Simulation summary

Crystal & Space group & Case & Method & Remark & ²⁹Si a$_{iso}$ [MHz] & Anisotropic ²⁹Si hyperfine constant b (A∥ = a + 2b) [MHz] \\
\hline
Si & - & Fe-H pair (Fe$_{i}$–H$_{i}$), charge 0, spin 3/2, about Cs symmetry, nucleus: Si with 3 Si at 2.36 to 2.42 Å and 1 Fe at 2.44 Å, 2.44 Å from the atom with the most spin & DD-PBE0 on HSE06 geometries & the isotropic part lacks core polarization & -26.3 & -6.18 \\
4H-SiC & - & Cl at the C position (ClC), 4H polytype, charge 0, spin 1/2, on the hexagonal site of C, about Cs symmetry, nucleus: Si with 3 C at 1.83 Å, 1 Cl at 2.51 Å and 3 Si at 2.63 to 2.64 Å, with the most spin & HSE06 hybrid DFT & the isotropic part lacks core polarization & -146 & -47.0 \\
alpha-quartz SiO$_2$ & - & F in an interstitial position (F$_{i}$), charge 0, spin 1/2, about C1 symmetry, nucleus: Si with 4 O at 1.61 to 1.62 Å, 6.52 Å from the atom with the most spin & HSE06 hybrid DFT & the isotropic part lacks core polarization & -1.31 & -0.21 \\
β-Si$_3$N$_4$ & - & O in an interstitial position (O$_{i}$), charge -1, spin 1/2, about Cs symmetry, nucleus: Si with 1 O at 1.76 Å and 4 N at 1.77 to 1.92 Å, 1.76 Å from the atom with the most spin & HSE06 hybrid DFT & this charge is never the stable one; the isotropic part lacks core polarization & 28.5 & -0.51 \\
zinc-blende Si$_{0.5}$Ge$_{0.5}$ & F-43m & vacancy-H pair (V$_{Si}$–H$_{i}$), an ordered alloy, charge -1, spin 1, about C3v symmetry, nucleus: Si with 4 Ge at 2.40 to 2.43 Å, 2.43 Å from the atom with the most spin, mean of 6 alike & DD-PBE0 on HSE06 geometries & the isotropic part lacks core polarization & -13.0 & -2.94 \\
hafnon (HfSiO$_4$) & - & antisite Si on the Hf sublattice (SiHf), charge -1, spin 1/2, about C1 symmetry, nucleus: Si with 3 O at 1.74 to 1.78 Å, part of the defect and with the most spin & r2SCAN on HSE06 geometries & the isotropic part lacks core polarization & -2598 & -49.1 \\
sinoite (Si$_2$N$_2$O) & - & P-H pair (P$_{Si}$–H$_{i}$), charge +1, spin 1/2, about C1 symmetry, nucleus: Si with 1 O at 1.62 Å and 3 N at 1.72 to 1.74 Å, 2.82 Å from the atom with the most spin & HSE06 hybrid DFT & this charge is never the stable one; the isotropic part lacks core polarization & -1.58 & -0.55 \\